{"formula": "SrMgTl2", "sg": "Fm-3m, #225", "xc": "DFT-PBEsol", "formation energy per atom [eV atom⁻¹]": -0.33}
{"formula": "Y3Os2Ge3", "sg": "Cmcm, #63", "xc": "DFT-PBE", "mean atomic volume [A^3/atom]": 20.3}
{"formula": "YBiH2", "sg": "P6_3/mmc, #194", "xc": "DFT-r2SCAN", "formation energy per atom [eV atom⁻¹]": -0.54}
{"formula": "CsAgO2", "sg": "Cmcm", "xc": "DFT-r2SCAN", "density [g/cm3]": 4.68, "energy above the convex hull of competing phases [meV per atom]": -38, "E_coh [eV atom⁻¹]": 3.07}